Calculated properties

PBEsol run on monoclinic Hg6SSe2Te3 [No. 6] finished: atomic volume = 30.9 Å3/atom
PBEsol run on trigonal NaLiMgSe2 [No. 156] finished: min. optical phonon freq. at Γ (imag. as negative) = 81.36 cm^-1, average κ_L at 300 K = 2.557 W/(m K), phonon thermal conductivity perpendicular to the c-axis at 300 K = 3.095 W/(m K), lattice thermal conductivity κ_L along c at 300 K = 1.482 W/(m K), average κ_L at 300 K (isotopically pure) = 2.592 W/(m K)
rVV10 run on HfSn2S6 [P-3m1], on the lattice of HfSn2Se6 finished: min. optical phonon freq. at Γ (imag. as negative) = 10.76 cm^-1
PBEsol run on rhombohedral Ti3N2 [No. 167] finished: ρ(300 K) = 33.5 μΩ-cm
r2SCAN run on rhombohedral ordered Ge0.3Si0.7 [No. 160], (0001) in-plane biaxial strain of +0.75% finished: atomic volume = 21.1 Å3/atom
r2SCAN run on tetragonal MgAgZn2 [No. 139] finished: bulk resistivity × MFP, basal plane = 10.15 10⁻¹⁶ Ω m², ρλ figure of merit for c-axis transport = 14.35 10⁻¹⁶ Ω m²
LDA run on cubic CdSn3Se4 [No. 221] finished: average DOS within approximately ±0.4 eV of the Fermi level = 0.177 states/eV per atom, shear modulus (VRH average) = 28.82 GPa, E_Hill = 75.18 GPa, maximum zone-centre vibrational frequency of the computational cell = 110.6 cm^-1, enthalpy of mixing ΔH_mix from the Fm-3m end members CdSe and SnSe = 10.52 meV atom⁻¹, ν (Hill average) = 0.304
HISS run on tetragonal PbNbNO2 [No. 108] finished: computed E_gap = 2.54 eV
PBEsol+SOC run on rhombohedral Ni3O8 [No. 148] (remark: not the ground state) finished: computed E_gap = 0.00 eV
LDA run on tetragonal CdGa2O4 [No. 111], (001) in-plane biaxial strain of -1.2% finished: ε_∞ (isotropic average) = 4.030, polarization-averaged long-wavelength refractive index = 2.007, Δn (n_e − n_o) = -0.031
r2SCAN run on rhombohedral Al2B4N5P [No. 146] finished: conduction-band effective mass = 0.97 m₀
PBEsol0 run on orthorhombic Si2CSn [No. 42], (001) in-plane biaxial strain of +3.6% (remark: doubtful) finished: computed E_gap = 0.99 eV